Calculations on K4ZrCO6 (space group Imm2) with CHGNet 0.3.0 (machine-learned potential) yield a B<sub>0</sub> of 33 GPa. Calculations on magnesium hafnium oxide (MgHf<sub>2</sub>O<sub>5</sub>) (space group Cmcm) with MACE-MPA-0 (machine-learned potential) yield a B<sub>0</sub> of 133 GPa.